First-principles data

PBEsol+U+V (U and V by linear response) gives Ba<sub>2</sub>V<sub>3</sub>O<sub>9</sub> (P2<sub>1</sub>) (element: V) a largest moment of an atom by PBEsol+U+V of 0.73 μB.
PBEsol+U+V (U and V by linear response) gives Ti<sub>2</sub>VO<sub>4</sub> (C2/c) (element: V) a largest moment of an atom by PBEsol+U+V of 2.23 μB.
PBEsol+U+V (U and V by linear response) predicts that tetragonal spinel Mn<sub>2</sub>TiO<sub>4</sub> (element: Mn) has a largest moment of an atom by PBEsol+U+V of 4.20 μB.
PBEsol+U+V (U and V by linear response) predicts that CuV2O6 (P-1) (element: Cu) has a largest moment of an atom by PBEsol+U+V of 0.74 μB.
PBEsol+U+V (U and V by linear response) gives MnFe3O5 (Cmcm) (element: Mn) a largest moment of an atom by PBEsol+U+V of 4.16 μB.
PBEsol+U+V (U and V by linear response) predicts that Co<sub>15</sub>Sn(CO<sub>3</sub>)<sub>16</sub> (R-3) (element: Co) has a largest moment of an atom by PBEsol+U+V of 2.66 μB.